{"formula": "Y3Sb2Te (11-20)", "sg": "P-3m1", "case": "d_slab = 8.6 Å", "xc": "r2SCAN meta-GGA", "nearest-neighbor distance averaged over all atoms [Å]": 3.009, "vertical distance between the film's topmost and bottommost nuclei [Å]": 6.997, "shortest nearest-neighbor distance [Å]": 2.934}
{"formula": "Sc3RhCo2 (101)", "sg": "P4/mmm", "case": "d_slab = 11.8 Å", "xc": "DFT (PBEsol)", "nearest-neighbor distance averaged over all atoms [Å]": 2.599, "vertical distance between the film's topmost and bottommost nuclei [Å]": 10.67, "shortest nearest-neighbor distance [Å]": 2.439}
{"formula": "Fe8Co2Si (100)", "sg": "C2/m", "case": "d_slab = 6.9 Å", "xc": "DFT (PBEsol)", "nearest-neighbor distance averaged over all atoms [Å]": 2.374, "vertical distance between the film's topmost and bottommost nuclei [Å]": 5.951, "shortest nearest-neighbor distance [Å]": 2.324}
{"formula": "Ta8Ru (110)", "sg": "I4/mmm", "case": "d_slab = 20.7 Å", "xc": "r2SCAN meta-GGA", "nearest-neighbor distance averaged over all atoms [Å]": 2.784, "vertical distance between the film's topmost and bottommost nuclei [Å]": 18.42, "shortest nearest-neighbor distance [Å]": 2.695}
{"formula": "SrY2S3", "sg": "P-3m1", "case": "(11-20) surface, 4.0 Å film", "xc": "r2SCAN meta-GGA", "nearest-neighbor distance averaged over all atoms [Å]": 2.647, "vertical distance between the film's topmost and bottommost nuclei [Å]": 2.370, "shortest nearest-neighbor distance [Å]": 2.603}
{"formula": "CaPdCuGa", "sg": "R3m", "case": "(11-20) surface, 4.3 Å film", "xc": "r2SCAN meta-GGA", "nearest-neighbor distance averaged over all atoms [Å]": 2.575, "vertical distance between the film's topmost and bottommost nuclei [Å]": 2.095, "shortest nearest-neighbor distance [Å]": 2.458}
{"formula": "ZrAg2In (110)", "sg": "P4mm", "case": "d_slab = 4.5 Å", "xc": "r2SCAN meta-GGA", "nearest-neighbor distance averaged over all atoms [Å]": 2.843, "vertical distance between the film's topmost and bottommost nuclei [Å]": 2.763, "shortest nearest-neighbor distance [Å]": 2.809}
{"formula": "Rh2Co3Ni (11-20)", "sg": "P3m1", "case": "d_slab = 6.4 Å", "xc": "DFT (PBEsol)", "nearest-neighbor distance averaged over all atoms [Å]": 2.397, "vertical distance between the film's topmost and bottommost nuclei [Å]": 5.188, "shortest nearest-neighbor distance [Å]": 2.319}
{"formula": "Y2PtAl (110)", "sg": "P4/mmm", "case": "d_slab = 12.5 Å", "xc": "r2SCAN meta-GGA", "nearest-neighbor distance averaged over all atoms [Å]": 2.965, "vertical distance between the film's topmost and bottommost nuclei [Å]": 10.28, "shortest nearest-neighbor distance [Å]": 2.820}
{"formula": "Sc6NiZn5", "sg": "Cmmm", "case": "(010) surface, 20.8 Å film", "xc": "r2SCAN meta-GGA", "nearest-neighbor distance averaged over all atoms [Å]": 2.776, "vertical distance between the film's topmost and bottommost nuclei [Å]": 18.68, "shortest nearest-neighbor distance [Å]": 2.587}
{"formula": "Ti4AgZn", "case": "(110) film, about 8 Å thick, with Cu for the outermost Ag", "xc": "DFT (PBEsol)", "nearest-neighbor distance averaged over all atoms [Å]": 2.685, "separation of the outermost nuclei along the surface normal [Å]": 6.183, "substituent–host nearest-neighbor distance in the film [Å]": 2.612}
{"formula": "RhTeS2 (11-20)", "sg": "R-3m", "case": "d_slab = 3.5 Å", "xc": "r2SCAN meta-GGA", "nearest-neighbor distance averaged over all atoms [Å]": 2.355, "vertical distance between the film's topmost and bottommost nuclei [Å]": 1.750, "shortest nearest-neighbor distance [Å]": 2.249}